DFT results

## AgAuZnCl$_{4}$ (I$\bar{4}$)
r2SCAN results
remark: doubtful: the cell and its end members may not have kept one structure
energy of mixing ΔE$_{mix}$ (reference states: Ag$_{2}$ZnCl$_{4}$ and Au$_{2}$ZnCl$_{4}$, both in space group I$\bar{4}$): -0.960 meV atom⁻¹